First-principles data

When In3GaSe4 (P3m1, trigonal) is calculated with r2SCAN+D4, the hole effective mass (harmonic mean over directions) is 0.213 m₀.
We ran DFT-LDA on GaAl3AsSb3 (Cm, monoclinic) (+2% (100) biaxial strain, out-of-plane dimension fixed) (remark: doubtful: the gap is so narrow that the bands may be inverted) and found that its average electron effective mass is 0.04 m₀.
We ran MACE-MPA-0 (machine-learned potential) on tetragonal CuMnAs (P4/nmm, tetragonal) (biaxially strained by -1.5% in the (001) plane) and found that its ΔE vs. the undeformed cell is 1.464 meV/atom and its average in-plane stress (tensile positive) is -1.123 GPa.
When TaMoB2 (R-3m, rhombohedral) is calculated with GGA-PBE, the density ρ is 10.69 g/cc, the average nearest-neighbor distance ⟨d_NN⟩ is 2.250 Å, the lattice parameter a is 3.195 Å, the lattice constant c is 15.73 Å and the average Mo-site bond length (6 nearest neighbors) is 2.237 Å.
When W3MoSe6Te2 (Pmm2, orthorhombic) (+1.8% [010]/[001] shear strain) is calculated with PBE+D3(BJ), the average electron effective mass is 0.65 m₀.
We ran rev-vdW-DF2 on BeCl2 (Ibam, orthorhombic) (at the lattice parameters of BeBr2) and found that its minimum optical phonon frequency ω_min at the Γ point (imaginary modes negative) is 44.00 cm⁻¹.
When Li2CdGeO4 (C2/m) (on the lattice of Li2ZnGeO4) is calculated with PBEsol+D3(BJ), the computed bandgap is 2.3 eV.
We ran HSE03 on NiAs-type FeSe and found that its magnetization M is 2.0 μB/atom.